Relaxed structures from a DFT study of these cases:
- tris(acetylacetonato)rhodium adsorbed on amorphous Si3N4 with 4.3 NH2 and 4.3 NH per nm²
- the reaction N-H* + Rh(acac)3 → N-Rh(acac)2* + Hacac (Rh(acac)3 = tris(acetylacetonato)rhodium) on amorphous Si3N4 with 4.3 NH2 and 4.3 NH per nm²

They can include metastable forms and reference structures, such as a clean host or a free molecule. Learned potentials proposed many of the starting structures, and made any amorphous part.

A slab (C15H77N92O6RhSi62), relaxed in r2SCAN+rVV10 with the first 78 atoms held:
253
Lattice="14.8504 0 0 -0.2059 15.6823 0 0 0 32.5" pbc="T T F"
H 13.02 4.703 6
H 5.492 12.544 6
H 11.577 2.737 6.169
H 2.224 5.796 6.18
H 4.048 10.578 6.169
H 9.546 13.637 6.18
H 4.895 0.087 6.398
H 6.408 2.757 6.418
H 12.217 7.928 6.398
H 13.73 10.598 6.418
H 0.223 4.558 6.589
H 7.545 12.399 6.589
H 4.157 3.87 6.727
H 11.479 11.711 6.727
H 0.017 7.137 6.786
H 7.34 14.978 6.786
Si 12.192 3.86 6.898
Si 4.664 11.701 6.898
H 9.923 7.277 7.009
H 2.395 15.118 7.009
H 13.265 0.943 7.178
H 5.736 8.784 7.178
N 12.342 7.451 7.282
N 4.814 15.292 7.282
H 1.965 1.413 7.474
N 8.97 2.868 7.483
N 0.587 4.529 7.536
Si 2.178 5.07 7.478
H 9.287 9.254 7.474
N 1.441 10.709 7.483
N 7.909 12.37 7.536
Si 9.501 12.911 7.478
N 3.631 4.099 7.553
H 8.647 6.42 7.608
H 5.314 6.986 7.606
N 10.953 11.94 7.553
H 1.118 14.262 7.608
H 12.636 14.827 7.606
Si 7.124 2.7 7.714
N 10.98 4.927 7.706
Si 14.446 10.541 7.714
N 3.452 12.768 7.706
N 5.484 6.014 7.828
N 12.807 13.855 7.828
Si 10.975 6.671 7.867
Si 13.918 7.426 7.882
Si 3.447 14.512 7.867
Si 6.389 15.267 7.882
N 8.33 5.551 8.019
N 0.802 13.392 8.019
N 13.073 3.293 8.276
N 5.545 11.134 8.276
N 2.119 1.667 8.433
Si 9.514 4.366 8.401
N 9.441 9.508 8.433
Si 1.986 12.207 8.401
N 6.909 1.189 8.522
Si 13.011 1.568 8.501
N 14.232 9.03 8.522
Si 5.483 9.41 8.501
Si 4.238 5.205 8.708
Si 11.56 13.046 8.708
Si 14.318 4.451 8.774
Si 6.811 5.541 8.783
N 2.79 6.118 8.84
Si 6.79 12.292 8.774
Si 14.133 13.382 8.783
N 10.112 13.959 8.84
Si 9.845 1.893 8.914
N 6.641 3.792 8.904
Si 2.317 9.734 8.914
N 13.964 11.633 8.904
N 11.346 1.037 8.985
N 3.818 8.878 8.985
N 14.023 6.166 9.137
N 6.495 14.007 9.137
N 10.729 7.092 9.543
N 3.201 14.934 9.543
Si 3.129 1.019 9.638
N 14.381 1.17 9.567
Si 0.957 2.191 9.613
Si 10.453 8.86 9.635
N 6.853 9.007 9.562
Si 8.277 10.031 9.612
N 9.854 3.392 9.788
Si 2.9 7.545 9.845
N 2.312 11.235 9.787
Si 10.217 15.385 9.846
N 9.022 0.713 9.89
N 1.496 8.558 9.9
N 4.61 1.691 9.991
Si 5.527 3.094 10.008
N 0.448 3.791 9.995
N 11.934 9.53 9.989
Si 12.848 10.933 10.009
N 7.758 11.627 10.004
Si 7.371 1.078 10.219
Si 14.692 8.915 10.219
N 4.677 4.534 10.341
N 6.424 6.39 10.304
N 11.998 12.374 10.34
N 13.741 14.231 10.304
N 2.126 1.85 10.812
Si 13.808 6.333 10.823
N 9.449 9.69 10.805
Si 6.286 14.175 10.828
Si 14.512 0.029 10.899
Si 6.988 7.873 10.902
N 6.701 2.456 11.131
Si 11.041 6.285 11.111
N 14.017 10.291 11.138
Si 3.522 14.128 11.113
N 6.358 0.098 11.245
N 13.676 7.935 11.232
N 12.517 5.327 11.277
N 4.998 13.174 11.303
Si 10.193 3.424 11.446
Si 2.658 11.271 11.442
Si 5.757 5.349 11.486
N 3.514 7.359 11.464
Si 13.075 13.187 11.488
N 10.819 15.205 11.474
Si 4.977 1.079 11.628
Si 0.707 4.329 11.62
N 0.404 5.968 11.605
N 8.431 7.298 11.615
Si 12.299 8.909 11.628
Si 8.019 12.166 11.632
N 7.734 13.81 11.604
N 0.897 15.143 11.618
N 11.715 2.66 11.824
N 9.982 5.102 11.765
N 4.181 10.498 11.781
N 2.457 12.951 11.756
N 11.087 7.717 12.139
N 3.558 15.565 12.139
N 2.312 4.302 12.231
N 9.633 12.14 12.226
N 13.673 0.721 12.277
Si 11.922 0.946 12.275
Si 2.66 2.626 12.279
N 7.197 4.732 12.319
N 6.154 8.572 12.275
Si 4.402 8.793 12.269
Si 9.986 10.466 12.266
N 14.519 12.573 12.315
Si 12.74 3.98 12.4
Si 8.536 5.772 12.418
Si 5.193 11.791 12.412
Si 1.008 13.611 12.408
N 9.091 2.633 12.486
Si 3.118 5.89 12.531
H 0.494 6.452 12.491
N 1.565 10.531 12.53
Si 10.424 13.729 12.538
H 7.846 14.281 12.496
Si 7.46 3.051 12.555
N 14.4 3.447 12.575
Si -0.083 10.882 12.561
N 6.862 11.305 12.612
N 4.309 2.315 12.695
N 11.632 10.151 12.686
Si 2.143 0.102 12.846
H 4.75 3.225 12.806
Si 9.468 7.944 12.844
H 12.083 11.05 12.829
N 4.757 5.494 12.86
N 12.072 13.342 12.86
H 1.96 9.82 13.14
Si 14.678 1.866 13.229
H 9.52 2.048 13.198
N 1.597 1.676 13.328
N 8.928 9.518 13.315
Si 7.152 9.713 13.263
H 5.184 5.561 13.771
H 12.508 13.403 13.767
N 11.304 0.95 13.903
N 2.246 6.44 13.889
N 8.998 6.625 13.877
N 3.752 8.84 13.879
N 9.52 14.264 13.882
N 1.473 14.458 13.874
N 12.318 4.564 13.96
N 14.19 10.161 13.998
N 4.646 12.136 14.007
N 6.916 2.451 14.063
H 11.417 5.006 14.074
H 2.137 7.415 14.117
H 3.758 12.612 14.088
H 5.929 2.344 14.241
H 13.22 10.017 14.226
H 5.095 15.029 14.242
H 9.455 15.227 14.169
H 4.121 9.677 14.329
H 11.465 0.104 14.437
H 7.412 1.646 14.42
H 11.733 1.712 14.42
H 1.632 5.818 14.386
H 3.992 8.054 14.472
H 9.071 13.61 14.51
H 9.539 6.243 14.638
H 2.035 14.065 14.615
H 5.306 12.506 14.681
N 14.026 1.818 14.835
H 12.555 3.986 14.754
H -0.063 10.16 14.81
N 6.526 9.6 14.852
H 10.872 12.024 15.038
H 13.888 0.878 15.185
H 10.19 10.417 15.192
H 4.956 0.74 15.283
H 6.622 8.682 15.269
C 4.952 15.354 15.276
H 14.62 2.304 15.497
H 6.851 10.293 15.519
H 4.074 14.823 15.65
C 10.698 11.212 15.746
H 11.65 10.84 16.12
C 6.129 14.977 16.121
O 6.291 13.718 16.263
H 6.891 1.314 16.427
O 8.768 12.32 16.456
H 4.544 9.8 16.563
C 7.154 0.292 16.659
C 9.803 11.681 16.848
H 8.818 2.203 17.243
C 8.303 0.113 17.443
H 10.191 1.093 17.46
O 6.44 11.305 17.554
C 4.618 9.85 17.651
C 9.162 1.307 17.755
Rh 7.427 13.029 17.766
O 8.509 14.704 17.948
H 5.26 9.024 17.965
C 5.263 11.153 18.02
H 3.633 9.736 18.097
C 10.143 11.369 18.169
H 11.06 10.813 18.304
H 9.163 1.477 18.833
C 4.554 12.068 18.809
O 6.108 13.871 18.999
H 3.566 11.765 19.121
C 9.429 11.681 19.329
C 4.993 13.318 19.26
O 8.338 12.33 19.394
H 3.969 15.126 19.715
C 4.105 14.136 20.154
H 3.136 13.669 20.314
H 10.88 10.671 20.574
C 9.956 11.236 20.664
H 4.602 14.279 21.115
H 9.202 10.624 21.162
H 10.125 12.111 21.293

A slab (C15H77N92O6RhSi62), relaxed in r2SCAN+rVV10 with the first 78 atoms held:
253
Lattice="14.8504 0 0 -0.2059 15.6823 0 0 0 32.5" pbc="T T F"
H 13.02 4.703 6
H 5.492 12.544 6
H 11.577 2.737 6.169
H 2.224 5.796 6.18
H 4.048 10.578 6.169
H 9.546 13.637 6.18
H 4.895 0.087 6.398
H 6.408 2.757 6.418
H 12.217 7.928 6.398
H 13.73 10.598 6.418
H 0.223 4.558 6.589
H 7.545 12.399 6.589
H 4.157 3.87 6.727
H 11.479 11.711 6.727
H 0.017 7.137 6.786
H 7.34 14.978 6.786
Si 12.192 3.86 6.898
Si 4.664 11.701 6.898
H 9.923 7.277 7.009
H 2.395 15.118 7.009
H 13.265 0.943 7.178
H 5.736 8.784 7.178
N 12.342 7.451 7.282
N 4.814 15.292 7.282
H 1.965 1.413 7.474
N 8.97 2.868 7.483
N 0.587 4.529 7.536
Si 2.178 5.07 7.478
H 9.287 9.254 7.474
N 1.441 10.709 7.483
N 7.909 12.37 7.536
Si 9.501 12.911 7.478
N 3.631 4.099 7.553
H 8.647 6.42 7.608
H 5.314 6.986 7.606
N 10.953 11.94 7.553
H 1.118 14.262 7.608
H 12.636 14.827 7.606
Si 7.124 2.7 7.714
N 10.98 4.927 7.706
Si 14.446 10.541 7.714
N 3.452 12.768 7.706
N 5.484 6.014 7.828
N 12.807 13.855 7.828
Si 10.975 6.671 7.867
Si 13.918 7.426 7.882
Si 3.447 14.512 7.867
Si 6.389 15.267 7.882
N 8.33 5.551 8.019
N 0.802 13.392 8.019
N 13.073 3.293 8.276
N 5.545 11.134 8.276
N 2.119 1.667 8.433
Si 9.514 4.366 8.401
N 9.441 9.508 8.433
Si 1.986 12.207 8.401
N 6.909 1.189 8.522
Si 13.011 1.568 8.501
N 14.232 9.03 8.522
Si 5.483 9.41 8.501
Si 4.238 5.205 8.708
Si 11.56 13.046 8.708
Si 14.318 4.451 8.774
Si 6.811 5.541 8.783
N 2.79 6.118 8.84
Si 6.79 12.292 8.774
Si 14.133 13.382 8.783
N 10.112 13.959 8.84
Si 9.845 1.893 8.914
N 6.641 3.792 8.904
Si 2.317 9.734 8.914
N 13.964 11.633 8.904
N 11.346 1.037 8.985
N 3.818 8.878 8.985
N 14.023 6.166 9.137
N 6.495 14.007 9.137
N 10.729 7.092 9.543
N 3.201 14.934 9.543
Si 3.141 1.027 9.625
N 14.389 1.169 9.556
Si 0.962 2.196 9.616
Si 10.461 8.867 9.628
N 6.86 9.011 9.562
Si 8.286 10.036 9.617
N 9.851 3.392 9.785
Si 2.901 7.545 9.841
N 2.335 11.232 9.787
Si 10.227 15.387 9.838
N 9.029 0.709 9.893
N 1.499 8.55 9.889
N 4.627 1.682 9.994
Si 5.543 3.095 10.038
N 0.437 3.789 10.008
N 11.946 9.525 9.996
Si 12.864 10.938 10.037
N 7.772 11.633 9.997
Si 7.384 1.085 10.216
Si 14.704 8.924 10.216
N 4.677 4.533 10.343
N 6.416 6.387 10.316
N 12.001 12.377 10.343
N 13.739 14.234 10.312
N 2.154 1.87 10.801
Si 13.802 6.339 10.826
N 9.473 9.71 10.809
Si 6.275 14.185 10.824
Si 14.514 0.038 10.896
Si 6.983 7.874 10.897
N 6.79 2.483 11.094
Si 11.029 6.257 11.102
N 14.107 10.322 11.094
Si 3.499 14.101 11.099
N 6.361 0.112 11.253
N 12.516 5.325 11.293
N 13.68 7.951 11.254
N 4.984 13.165 11.269
Si 10.181 3.414 11.442
Si 2.663 11.258 11.448
Si 5.717 5.37 11.51
N 3.508 7.374 11.466
Si 13.043 13.218 11.505
N 10.847 15.21 11.455
Si 4.93 1.014 11.611
Si 0.696 4.34 11.635
N 0.396 5.978 11.599
N 8.425 7.31 11.615
Si 12.253 8.858 11.612
Si 8.031 12.185 11.621
N 7.719 13.818 11.594
N 0.904 15.152 11.603
N 11.707 2.657 11.793
N 9.956 5.093 11.758
N 4.187 10.505 11.835
N 2.431 12.936 11.76
N 11.076 7.674 12.137
N 3.552 15.513 12.139
N 2.308 4.331 12.239
N 9.635 12.175 12.245
N 13.698 0.754 12.266
Si 11.945 0.952 12.272
Si 2.696 2.668 12.25
N 6.161 8.587 12.268
Si 4.409 8.788 12.279
Si 10.016 10.508 12.265
Si 12.72 3.952 12.412
N 7.162 4.755 12.375
Si 8.519 5.783 12.42
Si 5.214 11.826 12.399
N 14.491 12.602 12.361
Si 0.994 13.631 12.416
N 9.086 2.659 12.518
Si 7.447 3.07 12.539
H 0.538 6.458 12.483
N 1.56 10.486 12.503
Si -0.072 10.922 12.526
Si 10.432 13.772 12.543
H 7.865 14.307 12.472
N 4.345 2.338 12.577
N 14.392 3.479 12.617
Si 3.093 5.927 12.552
N 11.663 10.173 12.59
N 6.876 11.305 12.581
Si 2.146 0.121 12.827
Si 9.466 7.959 12.836
N 4.751 5.663 12.898
N 12.083 13.504 12.898
H 9.497 2.057 13.224
Si 7.168 9.723 13.223
H 1.973 9.914 13.232
N 1.63 1.703 13.301
Si 14.698 1.887 13.256
N 8.945 9.543 13.317
H 4.811 2.614 13.434
H 12.144 10.464 13.433
H 5.101 5.199 13.723
H 12.42 13.035 13.725
N 9.462 14.348 13.826
N 11.332 0.975 13.902
N 2.122 6.469 13.852
N 9 6.638 13.876
N 3.811 8.769 13.918
N 1.467 14.488 13.871
N 6.746 2.502 14.03
N 12.172 4.305 14.007
N 14.094 10.382 14.033
N 4.79 12.419 13.959
H 11.286 4.784 14.087
H 3.873 12.826 14.071
H 6.833 1.508 14.212
H 2.179 7.41 14.209
H 9.579 15.284 14.188
H 11.683 1.83 14.334
H 12.558 7.103 14.274
H 14.327 9.428 14.29
H 4.052 7.92 14.419
H 4.249 9.533 14.426
H 8.994 13.703 14.441
H 11.687 0.208 14.464
H 1.691 5.81 14.487
H 9.571 6.249 14.611
H 2.038 14.111 14.614
H 12.833 4.67 14.682
H 5.038 11.84 14.75
H 7.088 3.001 14.842
N 6.525 9.657 14.833
H 14.364 10.982 14.804
N 14.086 1.758 14.851
H 3.5 4.225 15.02
H 2.817 2.615 15.164
H 12.35 8.614 15.185
H 6.402 8.708 15.169
H 14.195 0.835 15.254
C 12.469 7.537 15.274
H 14.418 2.446 15.519
H 7.122 10.138 15.497
C 3.341 3.402 15.719
H 11.565 7.111 15.717
H 4.298 3.023 16.072
C 13.641 7.149 16.123
O 13.789 5.888 16.272
O 1.414 4.493 16.45
H 14.21 9.162 16.424
H 12.092 1.918 16.571
C 14.467 8.139 16.659
C 2.458 3.865 16.832
H 2.371 9.217 16.84
C 0.771 7.954 17.438
O 13.957 3.465 17.547
C 12.168 1.975 17.659
C 1.671 9.133 17.677
H 1.104 10.062 17.73
Rh 0.078 5.193 17.768
H 12.829 1.164 17.974
C 12.787 3.292 18.022
O 1.166 6.864 17.955
H 11.188 1.842 18.11
C 2.815 3.559 18.15
H 3.74 3.016 18.278
H 2.243 8.988 18.591
C 12.069 4.195 18.815
O 13.598 6.021 19.003
H 11.088 3.875 19.134
C 2.104 3.861 19.315
C 12.491 5.45 19.266
O 1.002 4.49 19.387
H 11.432 7.239 19.725
C 11.591 6.252 20.163
H 10.633 5.766 20.328
H 3.553 2.833 20.549
C 2.652 3.433 20.647
H 12.089 6.405 21.122
H 1.89 2.867 21.185
H 2.873 4.32 21.245

A slab (C15H77N92O6RhSi62), relaxed in r2SCAN+rVV10 with the first 78 atoms held:
253
Lattice="14.8504 0 0 -0.2059 15.6823 0 0 0 32.5" pbc="T T F"
H 13.02 4.703 6
H 5.492 12.544 6
H 11.577 2.737 6.169
H 2.224 5.796 6.18
H 4.048 10.578 6.169
H 9.546 13.637 6.18
H 4.895 0.087 6.398
H 6.408 2.757 6.418
H 12.217 7.928 6.398
H 13.73 10.598 6.418
H 0.223 4.558 6.589
H 7.545 12.399 6.589
H 4.157 3.87 6.727
H 11.479 11.711 6.727
H 0.017 7.137 6.786
H 7.34 14.978 6.786
Si 12.192 3.86 6.898
Si 4.664 11.701 6.898
H 9.923 7.277 7.009
H 2.395 15.118 7.009
H 13.265 0.943 7.178
H 5.736 8.784 7.178
N 12.342 7.451 7.282
N 4.814 15.292 7.282
H 1.965 1.413 7.474
N 8.97 2.868 7.483
N 0.587 4.529 7.536
Si 2.178 5.07 7.478
H 9.287 9.254 7.474
N 1.441 10.709 7.483
N 7.909 12.37 7.536
Si 9.501 12.911 7.478
N 3.631 4.099 7.553
H 8.647 6.42 7.608
H 5.314 6.986 7.606
N 10.953 11.94 7.553
H 1.118 14.262 7.608
H 12.636 14.827 7.606
Si 7.124 2.7 7.714
N 10.98 4.927 7.706
Si 14.446 10.541 7.714
N 3.452 12.768 7.706
N 5.484 6.014 7.828
N 12.807 13.855 7.828
Si 10.975 6.671 7.867
Si 13.918 7.426 7.882
Si 3.447 14.512 7.867
Si 6.389 15.267 7.882
N 8.33 5.551 8.019
N 0.802 13.392 8.019
N 13.073 3.293 8.276
N 5.545 11.134 8.276
N 2.119 1.667 8.433
Si 9.514 4.366 8.401
N 9.441 9.508 8.433
Si 1.986 12.207 8.401
N 6.909 1.189 8.522
Si 13.011 1.568 8.501
N 14.232 9.03 8.522
Si 5.483 9.41 8.501
Si 4.238 5.205 8.708
Si 11.56 13.046 8.708
Si 14.318 4.451 8.774
Si 6.811 5.541 8.783
N 2.79 6.118 8.84
Si 6.79 12.292 8.774
Si 14.133 13.382 8.783
N 10.112 13.959 8.84
Si 9.845 1.893 8.914
N 6.641 3.792 8.904
Si 2.317 9.734 8.914
N 13.964 11.633 8.904
N 11.346 1.037 8.985
N 3.818 8.878 8.985
N 14.023 6.166 9.137
N 6.495 14.007 9.137
N 10.729 7.092 9.543
N 3.201 14.934 9.543
Si 3.139 1.025 9.628
N 14.387 1.173 9.563
Si 0.964 2.195 9.616
Si 10.457 8.867 9.637
N 6.859 9.004 9.556
Si 8.28 10.032 9.613
N 9.86 3.392 9.787
Si 2.9 7.545 9.838
N 2.328 11.231 9.787
Si 10.227 15.388 9.835
N 9.029 0.708 9.891
N 1.498 8.552 9.894
N 4.623 1.683 9.999
Si 5.544 3.094 10.039
N 0.453 3.795 9.994
N 11.927 9.549 10.042
Si 12.872 10.941 10.039
N 7.764 11.627 9.997
Si 7.382 1.081 10.215
Si 14.7 8.927 10.221
N 4.678 4.532 10.344
N 6.42 6.382 10.316
N 12 12.374 10.341
N 13.729 14.236 10.313
N 2.148 1.865 10.808
Si 13.8 6.342 10.82
N 9.459 9.702 10.809
Si 6.271 14.181 10.826
Si 14.513 0.034 10.896
Si 6.984 7.87 10.893
N 6.794 2.481 11.092
Si 11.027 6.263 11.104
N 14.095 10.318 11.107
Si 3.494 14.095 11.099
N 13.673 7.947 11.241
N 6.357 0.109 11.252
N 12.512 5.325 11.275
N 4.979 13.16 11.269
Si 10.187 3.415 11.447
Si 5.723 5.364 11.511
N 3.515 7.365 11.458
Si 2.643 11.253 11.452
Si 13.037 13.212 11.509
N 10.846 15.216 11.455
Si 4.927 1.009 11.614
Si 0.711 4.346 11.616
N 0.4 5.982 11.591
N 8.426 7.302 11.61
Si 12.268 8.871 11.642
Si 8.022 12.175 11.621
N 7.708 13.808 11.602
N 0.895 15.147 11.615
N 11.713 2.657 11.819
N 9.96 5.094 11.763
N 4.174 10.493 11.816
N 2.423 12.933 11.755
N 11.078 7.677 12.144
N 3.547 15.509 12.138
N 2.312 4.327 12.238
N 9.633 12.168 12.224
N 13.695 0.748 12.272
Si 11.944 0.947 12.272
Si 2.694 2.66 12.261
N 6.159 8.584 12.259
Si 4.409 8.783 12.267
Si 10.015 10.504 12.256
Si 12.739 3.974 12.39
N 7.166 4.748 12.378
Si 8.52 5.779 12.426
Si 5.202 11.808 12.387
N 14.479 12.589 12.351
Si 0.984 13.616 12.417
N 9.09 2.653 12.517
Si 7.45 3.063 12.539
Si 3.107 5.919 12.544
H 0.511 6.477 12.468
N 1.55 10.507 12.534
Si 10.421 13.768 12.526
H 7.858 14.274 12.496
N 4.343 2.333 12.583
N 14.405 3.47 12.573
Si -0.1 10.898 12.568
N 6.866 11.295 12.586
N 11.672 10.174 12.667
Si 2.144 0.11 12.834
Si 9.459 7.959 12.831
N 4.758 5.66 12.897
N 12.066 13.495 12.9
Si 14.701 1.89 13.222
H 9.498 2.053 13.226
Si 7.172 9.708 13.228
H 1.958 9.839 13.179
N 1.623 1.697 13.316
N 8.949 9.543 13.312
H 4.796 2.584 13.455
H 5.088 5.186 13.725
H 11.731 10.012 13.672
H 12.314 12.887 13.672
N 9.422 14.357 13.791
N 11.358 0.929 13.914
N 2.178 6.448 13.879
N 8.993 6.644 13.876
N 3.793 8.769 13.896
N 1.481 14.47 13.873
N 6.755 2.484 14.027
N 12.3 4.523 13.964
N 4.748 12.37 13.955
H 11.35 4.846 14.091
N 14.222 10.214 14.056
H 3.795 12.689 14.06
H 9.593 15.292 14.135
H 6.874 1.496 14.22
H 2.096 7.412 14.156
H 1.531 5.821 14.329
H 11.643 0.101 14.428
H 11.748 1.725 14.41
H 11.85 7.429 14.373
H 3.997 7.924 14.417
H 4.184 9.546 14.418
H 13.381 10.51 14.529
H 9.235 13.702 14.535
H 9.539 6.284 14.645
H 2.082 14.078 14.583
H 12.587 3.923 14.727
H 0.111 10.134 14.742
H 5.016 11.771 14.725
N 14.061 1.873 14.834
H 7.056 3.005 14.842
N 6.568 9.583 14.848
H 13.406 14.314 14.845
H 7.474 12.334 14.911
H 13.314 8.086 15.054
H 6.328 8.628 15.087
H 13.92 0.942 15.203
C 12.364 7.62 15.321
H 14.676 2.362 15.476
H 7.266 9.896 15.516
H 12.533 6.658 15.798
O 11.639 9.785 15.891
C 7.375 12.695 15.934
H 7.016 13.723 15.922
C 13.634 14.282 15.912
H -0.162 14.504 16.05
C 11.573 8.541 16.193
O 12.058 12.582 16.186
O 9.434 11.627 16.282
H 6.611 12.085 16.425
H 13.03 15.049 16.411
C 13.229 12.971 16.512
C 8.66 12.551 16.697
C 10.821 7.991 17.238
H 10.815 6.911 17.3
Rh 11.125 11.17 17.261
C 14.112 12.318 17.38
H 0.244 12.759 17.48
C 8.877 13.407 17.786
H 8.118 14.157 17.958
C 13.86 11.175 18.147
C 10.076 8.671 18.204
O 12.751 10.562 18.251
O 10.053 9.928 18.397
H 0.256 9.54 18.696
O 10.908 12.548 18.683
C 9.941 13.374 18.688
H 1.054 11.122 18.85
H 9.324 6.818 19.025
H 8.166 8.162 18.985
C 0.117 10.586 18.974
C 9.21 7.891 19.154
H 10.929 14.946 19.727
C 9.999 14.379 19.803
H 9.155 15.064 19.783
H 14.676 10.6 20.026
H 9.453 8.169 20.18
H 10.021 13.856 20.76
